Simulation summary

Task: estimate the r2SCAN on HSE06 geometries result for the $\mathrm{Zn_{Al}}$–$\mathrm{Cu_{i}}$ pair in α-Al$_2$O$_3$ [R$\bar{3}$c, no. 167] (charge +1, spin 1/2, about C1 symmetry, nucleus: Cu with 6 O at 1.95 to 2.09 Å, 1 Zn at 2.18 Å and 1 Al at 2.28 Å, part of the defect and with the most spin) (remark: transition-metal guests' couplings missed their lab check; the orbital term is left out, and may be large).
Answer: anisotropic part (A∥ − A$_{iso}$)/2 of the ⁶³Cu hyperfine interaction -245 MHz